DFT results

With HSE06, we obtain for Ruddlesden-Popper Sr$_{3}$Fe$_{2}$O$_{6}$(101) (d$_{slab}$ = 3.7 Å) (remark: not the ground state) a maximum local spin moment of 3.890 μB.